[r²SCAN+rVV10] Au(100)/Cu2CdGeSe4(001) interface: shortest interatomic distance across the interface = 2.66 Å, interface dipole (ID) = 0.566 eV
[r²SCAN+rVV10] P63/mmc Zr(10-10) on Pbca HfO2(010), fit 2: shortest interatomic distance across the interface = 2.19 Å, interface dipole (ID) = 0.416 eV